transition-state theory on r²SCAN+rVV10 run on amorphous SiO2 with 4.1 OH per nm², reaction [C2H3O2]* + Ru(dmpd)2 → dmpd* + [C2H3O2]Ru(dmpd) (Ru(dmpd)2 = bis(2,4-dimethylpentadienyl)ruthenium) at a full inhibitor layer of acetic acid (bound by AcOH + OH* → C2H3O2* + H2O; 3.4 per nm²), 1.45 nm² cell, gas at 10 Pa (remark: not checked against measurements; a higher saddle may lie on the way; from a constrained structure, not a true saddle; one patch of a glass that a learned potential made; the slab has a lower form; with estimated vibrations) finished: log10(A / s⁻¹) for the reaction from the adsorbed state at 250 °C = 13.5, log10 of the forward rate constant from the adsorbed state (s⁻¹) at 250 °C = -20.7